DFT results

According to r2SCAN+rVV10, the etch step (*Si)(*SiH)2Si• + CH3F(g) → (*Si)(*SiH)2SiF + CH3(g) (the dangling bond taking F from CH3F) on (110) surface of silicon with every outermost atom terminated by a single hydrogen atom (1.25 nm² cell) has a Si-F distance at the transition state (a bond that the reaction forms) of 2.03 Å, a F-C distance at the transition state (a bond that the reaction breaks) of 1.67 Å and a lower bound on the transition state's imaginary frequency of 719 cm-1.